Calculated properties

formula, space group, theory, result
In₂Pt₈P, P4/mmm, r²SCAN, resistivity–mean free path product along the worst axis 31.8 ×10⁻¹⁶ Ω m²
Pt₉Pd₂Nb, P4/mmm, r²SCAN, resistivity–mean free path product along the worst axis 12.0 ×10⁻¹⁶ Ω m²
Co6AlGe, P4/mmm, r²SCAN, resistivity–mean free path product along the worst axis 9.92 ×10⁻¹⁶ Ω m²; spin polarization P of the electric current 64 %
AgNiLaGe₂, I-4m2, r²SCAN, resistivity–mean free path product along the worst axis 16.9 ×10⁻¹⁶ Ω m²